Computed values

a-HfO$_2$ (6.7 OH/nm²), reaction CoCp(CO)2 → Co(C5H5)(CO)* + CO (CoCp(CO)2 = dicarbonyl(cyclopentadienyl)cobalt), 1.19 nm² periodic slab model by r2SCAN+rVV10 (remark: one patch of a glass that a learned potential made; other bonds change too; the saddle may be that of another motion) -> Co-O distance at the transition state (a bond that the reaction forms) 1.96 Å, Co-C distance at the transition state (a bond that the reaction breaks) 3.14 Å, lower bound on the transition state's imaginary frequency 86 cm-1, zero-point correction to the transition-state energy (relative to the separated reactants) -0.04 eV
wz-CoO(0001) with 5.7 bridging OH nm⁻², as a model of the native oxide on cobalt, (1-ethyl-1,4-cyclohexadiene)(ethylbenzene)ruthenium adsorbed, 1.40 nm² periodic slab model by HSE06-D3(BJ)//r2SCAN+rVV10 (remark: not checked against measurements; crowded by its periodic images) -> molecular adsorption energy (negative if bound) -1.04 eV
amorphous Si$_2$N$_2$O surface model with NH$_2$, OH and NH groups at respective areal densities of 1.7, 3.4 and 3.4 nm⁻², reaction O-[C3H9Si]* + Ru(EtCp)2 → O-Ru(EtCp)* + [C3H9Si]EtCp (Ru(EtCp)2 = bis(ethylcyclopentadienyl)ruthenium) at a full inhibitor layer of (dimethylamino)trimethylsilane (bound by SiMe3(NMe2) + H* → SiC3H9* + C2H7N; 2.5 per nm²), less one molecule per cell,, 1.18 nm² periodic slab model by ωB97M-V//r2SCAN+rVV10 (remark: not checked against measurements; a higher saddle may lie on the way; from a constrained structure, not a true saddle; its edge-sharing tetrahedra may be unusually reactive; one patch of a glass that a learned potential made; the slab has a lower form) -> transition-state energy (relative to the separated reactants) 3.48 eV, activation barrier (from the adsorbed state) 4.40 eV
W(110) (clean surface), tricarbonyl(cycloheptatriene)molybdenum adsorbed on a full inhibitor layer of pyridine (bound by pyridine → C5H4N* + ½ H2; 4.7 per nm²), 1.48 nm² supercell, gas pressure 10 Pa by transition-state theory on rev-vdW-DF2//r2SCAN+rVV10 (remark: not checked against measurements; with estimated vibrations) -> log10 of the equilibrium fractional coverage by the intact molecule, ignoring reactions (250 °C) -9.7
(0001)-oriented wurtzite ZnO with a hydroxyl-terminated surface carrying 5.6 bridged OH groups/nm², reaction Mo(CO)6 → Mo(CO)5* + CO, 1.08 nm² supercell, gas pressure 10 Pa by transition-state theory on optB88-vdW//r2SCAN+rVV10 (remark: r2SCAN+rVV10 missed its lab check on sticking probabilities; the polar slab has an unscreened field) -> Arrhenius activation energy of the reaction from the adsorbed state (250 °C) 0.86 eV, log10 of the rate constant of the reaction from the adsorbed state in s⁻¹ (250 °C) 4.9, log10 of the reverse rate constant in s⁻¹ (250 °C) 5.2, log10 of the reaction probability per collision (250 °C) -7.6
Mo(110) (clean surface), Si(NCO)4 adsorbed on a full inhibitor layer of butanethiol (bound by BuSH → C4H9S* + ½ H2; 5.9 per nm²), 1.54 nm² periodic slab model by r2SCAN+rVV10 -> shortest distance from the molecule's C to an inhibitor's H 2.59 Å, height of the precursor's Si above the undisturbed layer's top heavy atom 3.4 Å, net Bader charge of the adsorbed molecule -0.02 e
Rh(111) (clean surface), reaction [C6H5N]H* + Hf(NMe2)4 → [C6H5N]Hf(NMe2)3* + HNMe2 (Hf(NMe2)4 = tetrakis(dimethylamido)hafnium) at a full inhibitor layer of aniline (bound by aniline → C6H6N* + ½ H2; 3.0 per nm²), 0.99 nm² supercell, gas pressure 10 Pa by transition-state theory on r2SCAN+rVV10 (remark: not checked against measurements; r2SCAN+rVV10's magnetism here may be an artefact; with estimated vibrations) -> Arrhenius activation energy of the reaction from the adsorbed state (250 °C) 0.68 eV, log10 of the prefactor of the reaction from the adsorbed state in s⁻¹ (250 °C) 8.5, log10 of the rate constant of the reaction from the adsorbed state in s⁻¹ (250 °C) 2.0, log10 of the reverse rate constant in s⁻¹ (250 °C) 5.9, Arrhenius activation energy of desorption of the gaseous product (250 °C) 0.78 eV, log10 of the prefactor of desorption of the gaseous product in s⁻¹ (250 °C) 18.3
a-SiO$_2$ (4.1 OH/nm²), reaction O-H* + Ru(acac)3 → O-Ru(acac)2* + Hacac (Ru(acac)3 = tris(acetylacetonato)ruthenium) at a full inhibitor layer of (dimethylamino)trimethylsilane (bound by SiMe3(NMe2) + H* → SiC3H9* + C2H7N; 2.8 per nm²), less one molecule per cell,, 1.45 nm² supercell, gas pressure 10 Pa by transition-state theory on HSE06-D3(BJ)//r2SCAN+rVV10 (remark: not checked against measurements; crowded by its periodic images; from a constrained structure, not a true saddle; one patch of a glass that a learned potential made; the slab has a lower form; the top may be a constrained point on the way into the layer; with estimated vibrations) -> log10 of the rate constant of the reaction from the adsorbed state in s⁻¹ (250 °C) -7.9
disordered RuO2 layer on Ru(0001), with 3.8 OH per nm² (a model of ruthenium's native oxide), reaction [C5H5N]* + Ru(tmm)(CO)3 → [C5H5N]Ru(tmm)(CO)2* + CO (Ru(tmm)(CO)3 = tricarbonyl(trimethylenemethane)ruthenium) at a full inhibitor layer of pyridine (bound by pyridine → pyridine*; 1.9 per nm²), 1.57 nm² cell, gas at 10 Pa by transition-state theory on r2SCAN+rVV10 (remark: not checked against measurements; an upper limit; from a constrained structure, not a true saddle; one patch of a glass that a learned potential made; other bonds change too; the reference layer relaxed to a lower form; the true top may be higher; with estimated vibrations) -> log10 of the prefactor of the reaction from the adsorbed state in s⁻¹ (250 °C) 12.4, log10 of the rate constant of the reaction from the adsorbed state in s⁻¹ (250 °C) -15.2
amorphous Si$_3$N$_4$ film surface with NH$_2$ and NH site densities of 4.3 and 4.3 nm⁻², respectively, reaction N-H* + HfCp(NMe2)3 → N-Hf(C5H5)(NMe2)2* + HNMe2 (HfCp(NMe2)3 = (cyclopentadienyl)tris(dimethylamido)hafnium) at a full inhibitor layer of octylphosphonic acid (bound by OctPO3H2 + NH2* → PC8H18O3* + NH3; 4.3 per nm²), 1.16 nm² periodic slab model by HSE06-D3(BJ)//r2SCAN+rVV10 (remark: not checked against measurements; from a constrained structure, not a true saddle; its edge-sharing tetrahedra may be unusually reactive; one patch of a glass that a learned potential made; other bonds change too; the slab has a lower form) -> transition-state energy (relative to the separated reactants) 14.18 eV, activation barrier (from the adsorbed state) 14.80 eV, shift of the transition-state energy by the inhibitor (inhibited less uninhibited surface, each at its best site) 14.78 eV
bare Ru(0001), reaction Ru(acac)2(CO)2 → Ru(acac)2(CO)* + CO* (Ru(acac)2(CO)2 = bis(acetylacetonato)dicarbonylruthenium) at a full inhibitor layer of acetylacetone (enol) (bound by Hacac → C5H7O2* + ½ H2; 2.5 per nm²), 1.57 nm² cell, gas at 10 Pa by transition-state theory on r2SCAN+rVV10 (remark: not checked against measurements; a higher saddle may lie on the way; from a constrained structure, not a true saddle; other bonds change too; with estimated vibrations) -> log10 of the reverse rate constant in s⁻¹ (250 °C) 11.7
bare cubic TaN(100), distorted, tetrakis(dimethylamido)hafnium adsorbed on a full inhibitor layer of ethanol (bound by EtOH → C2H5O* + ½ H2; 7.8 per nm²), 1.54 nm² cell by optB88-vdW//r2SCAN+rVV10 (remark: not checked against measurements; its electronic state is in doubt; the ideal slab's distortion is peculiar to this cell) -> molecular adsorption energy (negative if bound) -0.78 eV
hydroxylated rutile SnO$_2$ (110) slab with 4.7 terminal OH/nm² and 4.7 bridging OH/nm², reaction O-[C3H9Si]* + Hf(NMe2)4 → O-Hf(NMe2)3* + [C3H9Si]NMe2 (Hf(NMe2)4 = tetrakis(dimethylamido)hafnium) at a full inhibitor layer of (dimethylamino)trimethylsilane (bound by SiMe3(NMe2) + H* → SiC3H9* + C2H7N; 2.3 per nm²), less one molecule per cell,, 1.29 nm² supercell, gas pressure 10 Pa by transition-state theory on optB88-vdW//r2SCAN+rVV10 (remark: not checked against measurements; from a constrained structure, not a true saddle; other bonds change too; sensitive to the slab's thickness; with estimated vibrations) -> log10 of the net rate per site in s⁻¹, ignoring competing reactions (150 °C) -26.5, log10 of the net rate per site in s⁻¹, ignoring competing reactions (250 °C) -21.8, log10 of the net rate per site in s⁻¹, ignoring competing reactions (350 °C) -19.2
Cu(111) (clean surface), reaction [C6H6N]* + Hf(MeCp)2Me2 → Me* + [C6H6N]Hf(MeCp)2Me (Hf(MeCp)2Me2 = dimethylbis(methylcyclopentadienyl)hafnium) at a full inhibitor layer of aniline (bound by aniline → C6H6N* + ½ H2; 5.4 per nm²), 1.48 nm² periodic slab model by optB88-vdW//r2SCAN+rVV10 (remark: not checked against measurements; a surface atom is drawn up, over an unknown barrier; the separated products may be too high) -> reaction energy (from the separated reactants to the separated products) 1.76 eV
TiN(100) (clean surface), reaction MoO2Cl2 → MoO2Cl* + Cl* at a full inhibitor layer of 1,2-ethanedithiol (bound by ethanedithiol → C2H5S2* + ½ H2; 3.4 per nm²), less one molecule per cell,, 1.78 nm² supercell, gas pressure 10 Pa by transition-state theory on r2SCAN+rVV10 (remark: not checked against measurements; an unconfirmed saddle; other bonds change too; the reference layer relaxed to a lower form; with estimated vibrations) -> log10 of the reverse rate constant in s⁻¹ (400 °C) 2.2
Cu$_2$O(100) with bridging OH at an areal density of 5.6/nm², standing in for copper's native oxide, reaction HfCl4 → HfCl4* (between the inhibitors) at a full inhibitor layer of 3-hexyne (bound by hexyne + H* → C6H11*; 2.8 per nm²), 1.43 nm² periodic slab model by rev-vdW-DF2//r2SCAN+rVV10 (remark: not checked against measurements) -> reaction energy (from the separated reactants to the adsorbed products) -1.22 eV